* Sc-Pd-Ag compound ScPd5Ag2 in I4/mmm, No. 139, (100) surface plane, t_film = 8.0 Å: MACE-MPA-0 (machine-learned potential) γ_surf 1.33 J m⁻²